DFT results

Task: estimate the HSE06 result for Mo on Ga's site in zinc-blende GaAs (F-43m) (net spin 2 μB at charge +1 and 1 μB at charge 0) (remark: the spin is unsure; such values missed their lab check).
Answer: emission bandwidth at 0 K for electron capture by a center of charge +1 0.10 eV and emission linewidth at 0 K for hole capture by the 0 charge state 0.10 eV